* [VO(HPO4)(H2O)4] in water, distorted octahedral, doublet, ligand bound by 1 phosphoryl O, protonated at phosphoryl O; ligand, in any protonation state: phosphate: B3LYP-D4/C-PCM with no outer waters bond length from V to the ligand's phosphoryl O 1.923 Å, bond length from V to oxo 1.588 Å, shortest bond length from V to water 2.042 Å, longest bond length from V to water 2.276 Å